compound	symmetry	theory	E_f [eV atom⁻¹]
TaCo3 intermetallic	Pmmn	MACE-MPA-0 (machine-learned potential)	-0.15